Calculated properties

With ωB97M-V//ωB97X-D3(BJ), we obtain for gaseous MoCpMe (name: (cyclopentadienyl)(methyl)molybdenum) a Mo 4d character of the orbital vacated on vertical ionization of 82 %, a C 2p character of the orbital vacated on vertical ionization of 16 % and a r_rms (ionized orbital, vertical ionization) of 1.5 angstrom.
With ωB97M-V//ωB97X-D3(BJ), we obtain for gaseous MoBr2(CO)4 (name: dibromotetracarbonylmolybdenum) a Mo 4d character of the orbital vacated on vertical ionization of 60 %, a Br 4p character of the orbital vacated on vertical ionization of 32 % and a r_rms (ionized orbital, vertical ionization) of 1.9 angstrom.
Calculations on gaseous Mo(CO)(NH3) (name: ammine(carbonyl)molybdenum) with ωB97M-V//ωB97X-D3(BJ) yield a Mo 4d character of the orbital vacated on vertical ionization of 60 %, a C 2p character of the orbital vacated on vertical ionization of 21 %, an O 2p character of the orbital vacated on vertical ionization of 16 % and a r_rms (ionized orbital, vertical ionization) of 1.6 angstrom.
Calculations on gaseous MoCl4(PMe3) (name: tetrachloro(trimethylphosphine)molybdenum) with ωB97M-V//ωB97X-D3(BJ) yield a Mo 4d character of the orbital vacated on vertical ionization of 64 %, a Cl 3p character of the orbital vacated on vertical ionization of 33 % and a r_rms (ionized orbital, vertical ionization) of 1.7 angstrom.